First-principles data

Q: What does GGA-PBEsol give for ruthenium atoms randomly occupying copper lattice sites in CuAl2 (I4/mcm) (11.9 per 100 lattice sites, or 36% of the Cu sites)?
A: The typical distance from Ru to the nearest Ru is 3.74 Å, the typical distance from Ru to the nearest Cu is 2.53 Å, the typical distance from Ru to the nearest Al is 2.50 Å, the typical distance from Cu to the nearest Cu is 2.39 Å, the typical distance from Cu to the nearest Al is 2.52 Å and the typical distance from Al to the nearest Al is 2.79 Å.

Task: estimate the HSE result for an aluminum–oxygen defect pair (AlC–OC) in C (Fd-3m) (charge 0, spin 1/2, about Cs symmetry, nucleus: C with 4 C at 1.48 to 1.55 Å, 1.48 Å from the atom with the most spin, mean of 2 alike).
Answer: principal ¹³C hyperfine value (smallest in size) -24.2 MHz, principal ¹³C hyperfine value (middle in size) -27.4 MHz, principal ¹³C hyperfine value (largest in size) -29.1 MHz and core-polarization part of the isotropic ¹³C hyperfine coupling 2.76 MHz